Calculated properties

Cu2Co3O5 (P-3m1)
functional: r²SCAN+U
density: 6.20 g/cm³
energy above competing phases: 81 meV/atom
states at Fermi level: 0.20 per eV per atom